Computed values

Task: estimate the HSE06 result for an yttrium-on-zirconium substitution paired with a lanthanum-on-zirconium substitution in ordered Hf<sub>0.5</sub>Zr<sub>0.5</sub>O<sub>2</sub> (space group Pc, monoclinic) (chemically ordered alloy).
Answer: net spin moment (charge 0) 0 μB and net spin moment (charge -2) 0 μB

Task: estimate the HSE06 result for Lu on Hf's site next to Sr on Hf's site in monoclinic HfO2 (space group P21/c) (remark: the host may rearrange around Lu_Hf–Sr_Hf(-1)).
Answer: net spin moment (charge -1) 0 μB

Task: estimate the HSE06 result for Ta on Zr's site next to interstitial H in monoclinic ZrO2 (space group P21/c).
Answer: net spin moment (charge +2) 0 μB, net spin moment (charge 0) 0 μB and net spin moment (charge -1) 1 μB

Q: What does HSE06 give for N on C's site in 3C-SiC (space group F-43m)?
A: The net spin moment (charge +1) is 0 μB.

Q: What does HSE06 give for an oxygen self-interstitial paired with a gallium-on-aluminum substitution in sapphire (Al<sub>2</sub>O<sub>3</sub>) (remark: some electrons of Ga_Al–O_i(-4) may be the host's own; Ga_Al–O_i(-4) may not be converged)?
A: The net spin moment (charge -4) is 0 μB.

Q: What does HSE06 give for a magnesium-on-silicon substitution paired with an aluminum-on-silicon substitution in α-quartz SiO<sub>2</sub> (space group P3<sub>2</sub>21, trigonal) (remark: the host may rearrange around Al_Si–Mg_Si(0))?
A: The net spin moment (charge 0) is 1 μB.

Task: estimate the HSE06 result for a nitrogen self-interstitial paired with a phosphorus-on-nitrogen substitution in wurtzite GaN (space group P6<sub>3</sub>mc, hexagonal) (remark: P_N–N_i(+5) has rearranged away from the named sites; P_N–N_i(+5) may not be converged; the host may rearrange around P_N–N_i(+5)).
Answer: net spin moment (charge +5) 0 μB

Q: What does HSE06 give for Zn on Si's site next to interstitial C in diamond cubic Si (space group Fd-3m) (remark: Zn_Si–C_i(0) can rearrange into a lower defect; Zn_Si–C_i(0) has rearranged away from the named sites; the host may rearrange around Zn_Si–C_i(0); Zn_Si–C_i can rearrange into a lower defect)?
A: The net spin moment (charge 0) is 0 μB.

Task: estimate the HSE06 result for a zinc-on-aluminum substitution in w-AlN.
Answer: net spin moment (charge +1) 2 μB, net spin moment (charge 0) 1 μB and net spin moment (charge -1) 0 μB